Computed values

Pt in #225, Co impurity on the (111) surface, Co dopant occupying a step-edge Pt lattice site, one dopant per 8.3 Å step length, non-reconstructed (332) vicinal slab, 12.8 Å terraces, close-packed B-step with a triangular microfacet
functional: RPBE on rescaled PBEsol geometries
Co site moment, m(Co): 2.2 μB